Calculated properties

Crystal  Space group  Case  Theory  Calculated band gap [eV]
Ta-Nb compound Ta6Nb  C2/m, monoclinic  (100) surface, 15.4 Å film  HSE03  0.00
cesium cadmium arsenide (CsCdAs)  -  (100) surface slab, about 9 Å thick (on the ordered crystal's own axes), with P for the outermost As  GGA-PBEsol  0.46
Sc-Ni-Sn compound ScNiSn  Pnma, orthorhombic  (100) surface, 6.6 Å film  DFT-LDA  0.00
La-Hf-Sc compound La6Hf2Sc  Immm, orthorhombic  -  MS0  0.00